Calculated properties

formula  system  functional  remark  initial-state O 1s core-level binding energy shift relative to the O average in the defect-free film [eV]  initial-state oxygen 1s core-electron binding energy minus that of the same atom without the defect [eV]
melt-quenched amorphous InGaZnO4 (quench rate 3 K/ps)  O atom (of a hydroxyl; neighbours Ga at 1.87 Å (which has 4 O), Zn at 2.00 Å (4 O); H at 0.989 Å; 0.99 Å from the defect) at interstitial H (charge +1; as a hydroxyl; nearest metals Ga at 2.3 Å, Zn at 2.4 Å, Zn at 2.5 Å, Ga at 2.6 Å and Zn at 3.2 Å)  r2SCAN meta-GGA  not checked against measurements; a learned potential made the glass; without the cell's charged background, about 0.2 eV higher per unit of positive charge; with the core hole its sign may differ  0.78  0.49